Computed values

r2SCAN+rVV10 shifted to the HSE06 gap predicts that orthorhombic FrGdZnTe3 in No. 63 has a refractive index at long wavelengths of 2.55, an electronic permittivity of 6.48, a refractive index at 589 nm of 2.86, a birefringence at long wavelengths of 0.164, a birefringence at 589 nm of 0.303 and an onset of direct absorption at 1 per μm of 2.29 eV.
DFT (r2SCAN) predicts that tetragonal Mg6PdAu in No. 139 (remark: metallic, and in good metals electrons carry most of the heat) has a bulk over shear modulus of 1.91, a longitudinal sound speed of 4.42 km/s, a transverse sound speed of 2.45 km/s, a mean sound speed of 2.73 km/s, a Debye temperature of 304 K and a minimum lattice thermal conductivity of 0.72 W/(m K).
r2SCAN+rVV10 shifted to the HSE06 gap predicts that monoclinic Na4EuSi2Se6 in No. 5 has a calculated onset above band gap of 0.07 eV, an onset of direct absorption at 10 per μm of 5.53 eV, a direct absorption at 589 nm of 0.00 per μm and an efficiency of an ideal solar cell 0.5 μm thick by direct absorption of 9.0 %.
r2SCAN+rVV10 predicts that PrSmCl3 in C2/m has an electron density of states mass of 4.4 m_e, an effective density of conduction states at 300 K of 2.3e+20 per cm³, a distance to the next conduction band of 0.10 eV, a hole mass of 2.4 m_e, a hole density of states mass of 3.8 m_e and an effective density of valence states at 300 K of 1.9e+20 per cm³.
DFT (r2SCAN) predicts that monoclinic Ni4BP in No. 15 has a states at the Fermi level of 0.49 per eV per atom.
DFT (r2SCAN) gives recoil-free γ-ray resonance absorption by tin-119 in tetragonal La2Rh3ZnSn4 in No. 115 a mean isomer shift against CaSnO3 or SnO2 of 1.68 mm/s.
DFT (r2SCAN) gives hexagonal AcMnCuH6 in No. 187 a formation energy of -0.33 eV/atom.
DFT (r2SCAN) predicts that orthorhombic La2RuRh4B4 in No. 69 has an interband ε2 (3 eV) of 14 and an interband ε2 (5 eV) of 9.0.
DFT (r2SCAN) gives triclinic Sc4Hf3O12 in No. 1 an electron effective mass of 4.50 m_e.
DFT (r2SCAN) predicts that orthorhombic La4O4(PO4)Cl in No. 31 has an electron effective mass of 1.50 m_e.
DFT (r2SCAN) predicts that orthorhombic Na3MnAs2 in No. 72 has a magnetisation of 0.33 T and a spin polarisation at Fermi level of 100 %.
DFT (r2SCAN) predicts that tetragonal La2Cu3Ga4Sn in No. 115 has a nearest neighbours (Cu–Ga) of 2.40 Å, a nearest neighbours (Ga–Sn) of 2.69 Å and a nearest neighbours (La–Ga) of 3.25 Å.
DFT (r2SCAN) predicts that tetragonal ordered Hf2Sn0.5Ge0.5 in No. 124 has a states at Fermi level with spin-orbit coupling of 0.37 per eV per atom.
DFT (r2SCAN) predicts that trigonal Cs3BaMg2F9 in No. 164 has an electrons per atom (filled shells, Cs 5p) of 5.9, a band centre from the valence band top (filled shells, Cs 5p) of -4.57 eV, an electrons per atom (filled shells, Ba 5p) of 5.9, a band centre from the valence band top (filled shells, Ba 5p) of -8.78 eV, an electrons per atom (filled shells, F 2p) of 5.8 and a band centre from the valence band top (filled shells, F 2p) of -0.89 eV.
DFT (r2SCAN) gives LaIr4In in F-43m an electrons per atom (filled shells, In 5s) of 1.1, a band centre from the Fermi level (filled shells, In 5s) of -6.11 eV, an electrons per atom (filled shells, In 5p) of 1.9 and a band centre from the Fermi level (filled shells, In 5p) of -3.94 eV.
DFT (r2SCAN) predicts that NaCO2Cl in C2/m has an electron effective mass of 0.59 m_e.
DFT (r2SCAN) gives trigonal Sc3PdCu2 in No. 164 a mean Bader charge (Sc) of 1.53 e, a mean Bader charge (Pd) of -1.88 e and a mean Bader charge (Cu) of -1.36 e.
r2SCAN + spin-orbit coupling gives tetragonal MoCr2Pt9 in No. 123 a magnetic anisotropy constant of -0.93 MJ/m³, a magnetic anisotropy energy of -0.52 meV per magnetic atom and a spin magnetisation of 0.48 T.
DFT (r2SCAN) gives orthorhombic Ca2Au3Al5 in No. 36 a calculated band gap of 0.00 eV.
r2SCAN+rVV10 gives C10H9ClCuN2O5 in C2/m a calculated band gap of 1.82 eV.
hybrid DFT (HSE06) predicts that hexagonal K3Bi in No. 185 has a calculated band gap of 0.53 eV.
DFT (r2SCAN) gives orthorhombic Sr2Pt2Ag in No. 71 an elastic constant (C11) of 127 GPa, an elastic constant (C12) of 80.7 GPa, an elastic constant (C13) of 41.2 GPa, an elastic constant (C22) of 110 GPa, an elastic constant (C23) of 45.6 GPa and an elastic constant (C33) of 110 GPa.
DFT (r2SCAN) gives tetragonal Zr5TaSb2 in No. 140 an interband ε2 (0.5 eV) of 50, an interband ε2 (0.75 eV) of 45, an interband ε2 (1 eV) of 42, an interband ε2 (1.25 eV) of 32, an interband ε2 (1.5 eV) of 28 and an interband ε2 (2 eV) of 21.
DFT (r2SCAN) gives Sr10InRu4O20 in I4/m a states at the Fermi level of 0.053 per eV per atom.